[r²SCAN with a full core hole] a-InZnO (In:Zn = 1:5), O atom (neighbours Zn at 1.91 Å (which has 3 O), Zn at 1.98 Å (4 O), Zn at 2.05 Å (4 O), In at 2.27 Å (5 O); 1.65 Å from the defect) at an O vacancy (charge +2; the missing O was bonded to 4 Zn; nearest metals Zn at 1.9 Å, Zn at 2.2 Å, Zn at 2.5 Å, Zn at 2.5 Å and Zn at 3.3 Å) (remark: such values missed their lab check; a learned potential made the glass): O K-edge absorption onset shift relative to the same atom without the defect = 0.27 eV, O K-edge NEXAFS centroid shift referenced to the same atom without the defect = -0.28 eV
[LAK with a full core hole on r²SCAN geometries] a-InGaZnO4 (low density, 5.24 g/cc), O atom (neighbours Zn at 1.92 Å (which has 4 O), In at 2.07 Å (4 O), In at 2.12 Å (4 O); 1.87 Å from the defect) at an O vacancy (charge +2; the missing O was bonded to 1 In, 1 Ga and 1 Zn; nearest metals Zn at 1.8 Å, In at 2.3 Å, Ga at 2.5 Å, Ga at 3.5 Å and In at 4.0 Å) (remark: such values missed their lab check; a learned potential made the glass; includes a lasting rearrangement of the glass): O K-edge absorption onset shift relative to the same atom without the defect = 0.74 eV, O K-edge NEXAFS centroid shift referenced to the same atom without the defect = -0.39 eV
[r²SCAN with half a core hole] amorphous oxide with a metal composition of In:Ga:Zn = 3:2:1, O atom (of those within 4 Å) whose 1s level changes most at an O vacancy (charge +2) (remark: such values missed their lab check; a learned potential made the glass; some sites aren't minima in HSE06; some sites include a lasting rearrangement of the glass): ΔE_onset at the O K absorption edge (same atom, with defect minus without), mean over 36 sites = -0.24 eV, chemical shift of the O K absorption edge onset relative to the same atom with no defect (bottom of the range over 36 sites) = -1.76 eV, shift in the O K-edge onset energy relative to the same atom in the defect-free structure, highest value among 36 sites = 0.70 eV, 1σ(ΔE_onset) for O K-edge absorption over 36 sites = 0.50 eV, O K-edge onset shift relative to the same atom without the defect, averaged over the 4 sites bonded to 2 In and 1 Ga = -0.35 eV, O K-edge NEXAFS onset shift from the defect-free reference at the same atom, averaged over 5 sites with 2 In, 1 Ga and 1 Zn nearest neighbors = 0.06 eV
[LAK with a full core hole on r²SCAN geometries] amorphous In-Zn oxide (In:Zn = 1:1), O atom (neighbours Zn at 1.91 Å (which has 4 O), Zn at 2.00 Å (4 O), Zn at 2.01 Å (4 O), In at 2.13 Å (4 O); 2.89 Å from the defect) at an O vacancy (charge 0; the missing O was bonded to 1 In and 2 Zn; nearest metals Zn at 1.4 Å, Zn at 1.7 Å, In at 1.9 Å, Zn at 3.4 Å and Zn at 3.5 Å) (remark: such values missed their lab check; a learned potential made the glass): O K-edge absorption onset shift relative to the same atom without the defect = 0.04 eV, O K-edge NEXAFS centroid shift referenced to the same atom without the defect = -0.03 eV